Calculations on copper beryllium aluminum telluride (CuBe$_2$AlTe$_4$) (space group I$\bar{4}$, #82) with hybrid DFT (HSE06) yield a calculated smallest direct gap of 2.38 eV and a calculated fundamental gap including spin–orbit effects of 2.12 eV.
Calculations on BaAu$_2$S$_8$O$_{28}$ (space group P$\bar{1}$, #2) with r2SCAN+rVV10 yield a calculated smallest direct gap of 2.38 eV.
Calculations on BaBr$_2$Cl$_4$ (space group P2/m, #10) with DFT (r2SCAN) yield a calculated smallest direct gap of 2.12 eV.
With hybrid DFT (HSE06), we obtain for CaTa$_2$O$_6$ (calcium metatantalate) (space group P$\bar{3}$1m, #162) a calculated smallest direct gap of 5.93 eV and a calculated density of 6.86 g cm⁻³.